Simulation summary

[PET-MAD-S 1.6 (machine-learned potential)] orthorhombic Ta₂V₃Re₆Si (No. 38): Hill-averaged shear modulus GH = 94.44 GPa, polycrystalline Young's modulus (Hill) = 248.8 GPa, highest phonon frequency at q = 0 for the cell used in the calculation = 287.3 1/cm, energy of mixing ΔE_mix (reference states: V₅Re₆Si and Ta₅Re₆Si, both in space group Cmmm) = 36.31 meV/atom, νH = 0.317, aggregate compressional wave velocity VP = 4.729 km s⁻¹
[MACE-MPA-0+D3(BJ) (machine-learned potential)] monoclinic YAgSSe (No. 4): Hill-averaged shear modulus GH = 29.70 GPa, polycrystalline Young's modulus (Hill) = 77.05 GPa, νH = 0.297, aggregate compressional wave velocity VP = 4.240 km s⁻¹, aggregate shear-wave velocity VS = 2.278 km s⁻¹, Debye temperature from elastic wave velocities = 268.9 K
[EAM (force field)] orthorhombic Pt₆AuCu₅ (No. 71): Hill-averaged shear modulus GH = 53.57 GPa, polycrystalline Young's modulus (Hill) = 147.7 GPa, νH = 0.378, aggregate compressional wave velocity VP = 3.960 km s⁻¹, aggregate shear-wave velocity VS = 1.752 km s⁻¹, Debye temperature from elastic wave velocities = 248.1 K
[PET-OMat-S+D3(BJ) (machine-learned potential)] monoclinic CsRb₃Sn₄Bi₄ (No. 8): Hill-averaged shear modulus GH = 9.71 GPa, polycrystalline Young's modulus (Hill) = 25.22 GPa, highest phonon frequency at q = 0 for the cell used in the calculation = 146.4 1/cm, energy of mixing ΔE_mix (reference states: CsSnBi and RbSnBi, both in space group P63mc) = 0.143 meV/atom, νH = 0.298, aggregate compressional wave velocity VP = 2.430 km s⁻¹